DFT results

- Al-W co-doped m-ZrO2 (P21/c), 12.5 cat% Al and 6.25 cat% W, stress-free, one quasi-random Zr26Al4W2O64 cell: HSE06 mean static relative permittivity at constant strain 21.6, smallest eigenvalue of the static εr tensor at zero strain change 16.2, second-largest principal static permittivity at constant strain 20.6, ε_max^S (static, largest principal value) 27.9
- C2H6 adsorbed on the clean, buckled-dimer Ge(100)-p(2×2) surface, coverage 0.78 per nm², intact: r2SCAN+rVV10 nearest nonbonded approach of adsorbate H to surface Ge 2.77 Å, largest change in d(C–H) from the free to the adsorbed molecule 0.006 Å, largest C-C bond length change upon adsorption -0.001 Å
- gas-phase ion-pair formation e⁻ + MoF5(NHMe) → MoF4(NHMe)⁺ + F⁻ + e⁻: r2SCAN-D4//ωB97X-D3(BJ) (remark: not checked against measurements) thermochemical threshold at 0 K 9.16 eV
- amorphous In-Ga-Zn oxide (In:Ga:Zn = 2:1:3), O atom (bonded to 1 Ga and 2 Zn; to 1 Ga and 3 Zn without the defect; 1.47 Å from the defect) at interstitial H (charge +1; as a hydroxyl; nearest metals Zn at 2.3 Å, Zn at 2.3 Å, Zn at 2.7 Å, Zn at 2.7 Å and Ga at 2.8 Å): r²SCAN (remark: not checked against measurements; a learned potential made the glass; without the cell's charged background, about 0.2 eV higher per unit of positive charge; with the core hole its sign may differ) O 1s BE shift (initial state only) vs. mean O BE of the defect-free film -0.11 eV, change in the atom's initial-state O 1s binding energy on introducing the defect -0.16 eV
- α-Al2O3 (R-3c, no. 167), point defect C_i, charge +4, no free-carrier scattering, 1e20 defects/cm³, averaged over directions: r2SCAN + T-matrix and Boltzmann transport (remark: this method missed its lab check on dopants that give free carriers; the defect's scattering is probably a little low) relative reduction in κph (300 K) 26 %, additional thermal resistivity at 300 K 9.1 m K/kW
- monoclinic HfO2, point defect Ta_Hf: HSE06 (remark: this method missed its lab check on levels) zero-phonon line energy E_ZPL for capture of a hole by the defect with charge 0 4.56 eV, reorganization energy for hole capture by the q = 0 defect 0.87 eV, average vibrational quantum for hole capture by a center of charge 0 80 meV, lower limit on the Huang–Rhys factor for hole capture by a center of charge 0 10.9, classical NMP hole-capture barrier (initial charge state 0) 3.90 eV, luminescence band maximum for radiative capture of a hole by the defect with charge 0 3.69 eV
- InGaZnO4 (R3m) with Ce on 25% of the In sites (3.1×10²¹ cm⁻³), crystal with Ga and Zn in separate layers, periodic array of neutral dopants, at the undoped r2SCAN lattice, no spin-orbit coupling: LAK on r2SCAN geometries (remark: not checked against measurements; dopant states pin the Fermi level, so the carrier count is an estimate) mean energy of the minority-spin Ce f level in the conduction band (above the valence band edge) 5.27 eV, bottom of the minority-spin Ce f level in the conduction band (above the valence band edge) 5.04 eV, top of the minority-spin Ce f level in the conduction band (above the valence band edge) 5.78 eV, filling of the minority-spin Ce f level in the conduction band 0.0 %, share on Ce of the minority-spin Ce f level in the conduction band 90 %
- amorphous InGaZnO4 of low density (4.75 g/cm³): HSE06 (remark: a learned potential made the glass) In contribution to the CBM 23 %, Ga contribution to the CBM 11 %, Zn contribution to the CBM 14 %, O contribution to the CBM 52 %
- clean W(110), reaction Ta(NMe2)5 → Ta(NMe2)4* + NMe2* (Ta(NMe2)5 = pentakis(dimethylamido)tantalum) at a full inhibitor layer of bis(dimethylamino)dimethylsilane (bound by SiMe2(NMe2)2 → SiC4H12N* + C2H6N*; 1.3 per nm²), less one molecule per cell,, 1.48 nm² cell, gas at 10 Pa: transition-state theory on r2SCAN+rVV10 (remark: not checked against measurements; with estimated vibrations) log10 of the net rate per site in s⁻¹ at 150 °C, for this reaction in the absence of competing ones -0.8, log10 of the net rate per site in s⁻¹ at 250 °C, for this reaction in the absence of competing ones -1.9, log10 of the net rate per site in s⁻¹ at 350 °C, for this reaction in the absence of competing ones -2.6
- amorphous SiO2 with a surface OH density of 4.1 nm⁻², C atom (in C4H11O2Si; bonded to 2 H, C and Si) of the adsorbed product of the step O-Si(nPr)(OMe)2* + H2O → O-Si(nPr)(OH)(OMe)* + MeOH (earlier: Si(nPr)(OMe)3 binds at O-H and loses OMe as MeOH), coverage 0.69 per nm²: PBEsol ΔSCF on r2SCAN+rVV10 geometries (remark: its lab check passed, but had no case like this; one small patch, and a learned potential made the glass; the surface is metastable, as it has a lower form; the product may have lower forms) C 1s XPS binding energy referred to the vacuum level of the surface before adsorption and calibrated to a single measured peak 289.71 eV
- peroxy linkage formed by self-trapped holes (charge state +2) in an amorphous oxide of In and Zn in the atomic ratio 1:2, charge +2, as a peroxide ion, with O bonded to In at 2.20 Å, In at 2.38 Å, and O bonded to Zn at 1.98 Å, Zn at 1.98 Å, In at 2.36 Å: r²SCAN (remark: a learned potential made the glass; the holes would rather be in the valence band) O–O bond distance 1.503 Å, ω_max of the defect (harmonic, host fixed) 831 cm^-1, ⟨q_Bader⟩ of those O atoms -0.71 e
- tetragonal (P42/nmc) HfO2 with Be on 3.12% of the cation sites and compensating vacancies on 1.56% of the O sites, clamped to the polar phase's (001) plane at -2% biaxial strain, in its own lowest orientation, one quasi-random Hf31BeO63 cell: r2SCAN+rVV10 (remark: not checked against measurements; the tetragonal cell is distorted, and is tetragonal only on average) smallest pseudocubic lattice constant 4.932 Å, pseudocubic lattice parameter bpc, with apc ≤ bpc ≤ cpc 5.103 Å, long-axis lattice parameter of the pseudocubic cell 5.127 Å
- the reaction H2O* + Br* → HBr* + OH* on Si-terminated Mo3Si(110): r2SCAN+rVV10//rev-vdW-DF2 (remark: not checked against measurements) reaction energy E_rxn, non-interacting separate adsorbates 0.75 eV
- amorphous mixed oxide of indium, gallium and zinc in the atomic proportions 1:4:1, O atom (bonded to 2 Ga and 2 Zn; to 2 Ga and 1 Zn without the defect; 3.12 Å from the defect) at an O vacancy holding two H (charge +2; as one H on metal and a hydroxyl; the missing O was bonded to 1 In and 2 Ga; nearest metals Ga at 1.6 Å, Ga at 2.0 Å, In at 2.6 Å, Ga at 3.2 Å and Ga at 3.3 Å): LAK on r2SCAN geometries (remark: such values missed their lab check; a learned potential made the glass) ¹⁷O NMR quadrupolar coupling parameter C_Q -3.57 MHz
- Sc-terminated ScSi(010) with one Si atom 0.4 Å below the surface replaced by W, axes c < a < b: rev-vdW-DF2 Δz of W from the topmost clean-surface atoms (positive outward) -0.26 Å, distance of W from the ideal lattice position 0.13 Å, nearest W–Si separation 2.53 Å, nearest W–Sc separation 2.67 Å, net charge on tungsten (Bader partitioning) -1.45 e, maximum displacement of the host atoms 0.09 Å
- diamond cubic Si (Fd-3m), interstitial C next to interstitial F, charge -1, Cs symmetry, local vibrational mode: the highest of 3 found about its light atoms: PBEsol at r2SCAN's lattice (remark: further local modes may be missing) vibrational wavenumber in the harmonic approximation using a cell with 64 sites and a single k point 959 cm^-1
- monoclinic ZrO2 (P21/c), interstitial Zr, charge +3, spin 1/2, about C1 symmetry, nucleus: Zr with 7 O at 2.01 to 2.36 Å and 1 Zr at 2.57 Å, 2.57 Å from the atom with the most spin: r2SCAN on HSE06 geometries (remark: hardly checked against measurements for such a metal; the orbital term is left out, and may be large; the isotropic part lacks core polarization; in a test radical the isotropic part was over 25% off the all-electron value) anisotropic component (A∥ − A_iso)/2 of the ⁹¹Zr hyperfine tensor -15.7 MHz
- amorphous gallium-zinc oxide (1:2 Ga:Zn), hydroxyl's H at interstitial H (charge -1; with two electrons trapped on metals): HSE06 on r2SCAN geometries (remark: such values missed their lab check, which had only other elements; a learned potential made the glass; some sites may ionize in a larger cell; some sites include a lasting rearrangement of the glass; most sites are probably less stable than at charge +1) mean magnitude of the ²H quadrupolar coupling constant C_Q over 8 sites 0.228 MHz, minimum magnitude of the ²H quadrupolar coupling constant C_Q over 8 sites 0.130 MHz, upper end of the range of ²H C_Q magnitudes at 8 sites 0.297 MHz, 1σ spread in the magnitude of C_Q(²H) across 8 sites 0.066 MHz
- CHCHC adsorbed on Ru/Si-terminated CsCl-type RuSi(110): rev-vdW-DF2 net atoms-in-molecules (AIM) charge of the adsorbate -1.74 e, change in work function due to adsorption of one adsorbate per 0.97 nm² -0.36 eV, highest harmonic wavenumber of the adsorbate 3037 cm^-1
- isolated system of one neutral xenon atom and one neutral hafnium atom, lowest electronic state found, relative to the separate atoms: scalar-relativistic ωB97M-V (remark: not checked against measurements; lacks spin-orbit coupling, which matters here) interaction energy at a separation of 3.25 Å 0.141 eV, interaction energy at a separation of 3.5 Å 0.071 eV
- aqueous cleavage of the Al-O bond of [Al(OH)3-OSi(OH)3]⁻ (a cluster model of a silicate of Al) by F⁻, 3 further explicit waters, etchant at 1 mol/L, a path on which the metal first binds the new group: ωB97M-V/SMD//B3LYP-D4 (remark: this method missed its lab check; the change with temperature is unreliable; continuum solvation is poor at so high a charge; the metal has fewer neighbors than in many solids, so may react far more easily than its film; the metal may hold too few waters; ωB97M-V's barriers on metals are below measured ones; forms with a further bridge, which can be much lower, were left out) Gibbs energy of activation at 80 °C taken as the largest increase from the reactants or any preceding minimum 63.9 kJ/mol, log10 of the reaction rate per bond in 1/s from the Eyring equation at 80 °C with 1 M etchant 3.4
- MgO, point defect V_Mg, charge +2, spin 2, about D4h symmetry: r2SCAN on HSE06 geometries (remark: HSE06, which gave the structure, may spread the hole too far) total net spin on magnesium atoms -0.09 electrons, total net spin on oxygen atoms 4.09 electrons
- chlorine interstitial (Cl_i) in a-In-Ga-Zn-O with In:Ga:Zn = 1:1:2, at a site where it rests at charge -1 as a chloride ion, with Cl bonded to Ga at 2.61 Å, In at 2.62 Å, In at 2.70 Å, Fermi level at the conduction band minimum, against ½Cl2: HSE06 (relaxed in HSE06) (remark: a learned potential made the glass; not checked against measurements; one site in one model) E_form, charge state -1 -1.01 eV
- Rh(CH3C(O)CHC(CH2)O)(acac)2 adsorbed on Rh(111), acac: acetylacetonate: rev-vdW-DF2 minimum Rh-Rh bond length between adsorbate and surface 2.53 Å, nearest-neighbour C_ads–Rh_surf distance 2.13 Å, nearest-neighbour O_ads–Rh_surf distance 2.04 Å, longest carbon-carbon bond length in the adsorbate 1.52 Å, largest Rh-O bond length inside the adsorbate 2.08 Å, largest C-O bond length inside the adsorbate 1.38 Å